First-principles data

According to r2SCAN+rVV10, a perovskite (SrTiO3)_4 cell with 1 H inserted interstitially and Al occupying 1 of the Ti positions (lowest arrangement found, stress-free, space group P1) (remark: not checked against measurements) has a maximum O displacement from the ideal position of 0.30 Å, an average bond length at the H sites of 0.975 Å, a d_min of H bonds of 0.975 Å and an effective number of neighbours coordinating hydrogen of 1.